Computed values

bare Ru(0001) vs. methylated amorphous SiO2 standing in for SiOCH, σ(Si-CH3) = 2.8 nm⁻², σ(OH) = 1.4 nm⁻², initial uptake of (1,3-cyclohexadiene)(p-cymene)ruthenium after the inhibitor acetic acid (100 Pa; a full layer wherever it stays), precursor pressure of 10 Pa by transition-state theory on rev-vdW-DF2//r2SCAN+rVV10 (no better than guessing on published processes) (remark: this method missed its lab check on sticking probabilities; first steps on ideal surfaces, not a film's selectivity; one patch of a glass that a learned potential made; the limits are for a further step that takes 1 s or no time; the slab may have a lower form; this approach missed its lab check on selectivity; uptake on Ru(0001) is rough; uptake on SiOCH is rough) -> lower limit of log10 of the uptake rate on Ru(0001) over that on SiOCH (350 °C) -10.4, upper limit of log10 of the uptake rate on Ru(0001) over that on SiOCH (350 °C) -7.6
otherwise clean (10-10) surface of β-Si3N4 at an adsorbed HF coverage of 0.8 nm⁻², simulation cell with a 1.32 nm² cross-section parallel to the surface by r2SCAN+rVV10 (remark: a rebuilt layer, which a real surface needn't reach) -> mean Bader charge (added H bonded to 1 N) 0.45 e, mean H-N bond length (added H bonded to 1 N) 1.017 Å
a-InGaZnO4 (cooling rate 270 K/ps), Ga atom (bonded to 4 O at 1.82 to 1.88 Å), no defects, quench #2 by LAK on r2SCAN geometries (remark: such values missed their lab check; a learned potential made the glass) -> quadrupole coupling C_Q of ⁷¹Ga -17.5 MHz
gas-phase reaction SnH3(OEt) → SnH4 + MeCHO by CCSD(T)//PBE0-D3(BJ) (remark: not checked against measurements) -> reaction enthalpy at 298 K 76.1 kJ/mol
aqueous-phase [NbO(H3SiO4)(OH)3(H2O)]−, distorted octahedral, singlet, ligand bound by 1 O, protonated at O ×3; ligand, in any protonation state: silicate by B3LYP-D4/C-PCM with no outer waters -> highest harmonic wavenumber 3833 cm-1
ZB InP, copper interstitial (Cu_i), q = +1, without phonon-carrier scattering by r2SCAN + T-matrix and Boltzmann transport (remark: this method missed its lab check on dopants that give free carriers; the defect's scattering is probably a little low; rough, as an atom is too loosely held to be harmonic) -> threshold defect concentration (lowering the lattice thermal conductivity at 300 K by 10%) 1.9e+18 cm⁻³, threshold defect concentration (lowering the lattice thermal conductivity at 300 K by 50%) 4.7e+19 cm⁻³
InAl7N8 in Cm, interstitial Ru, an ordered alloy by DD-RSH-CAM (remark: a lower state may be missing; this method missed its lab check on levels) -> zero phonon line (hole capture at charge +1) 3.67 eV, relaxation energy (hole capture at charge +1) 1.19 eV, mean phonon energy (hole capture at charge +1) 63 meV, lower bound on the Huang Rhys factor (hole capture at charge +1) 18.9, classical barrier to nonradiative capture (hole capture at charge +1) 1.29 eV, emission peak if radiative (hole capture at charge +1) 2.48 eV
one F atom replacing one O atom in amorphous In-Ga-Zn oxide (In:Ga:Zn atomic ratio 1:4:1), on a host O site, original nearest neighbours Ga (1.83 Å), Ga (1.87 Å) and In (2.25 Å) by DD-PBE0 (remark: a learned potential made the glass; not checked against measurements; one site in one model) -> reaction energy of filling the O vacancy (negative if favourable) (from ½F2, charge 0 when empty and +1 when filled, Fermi level at the conduction band minimum) -3.84 eV, reaction energy of filling the O vacancy (negative if favourable) (from ½F2, charge +2 when empty and +1 when filled, Fermi level at the conduction band minimum) -5.64 eV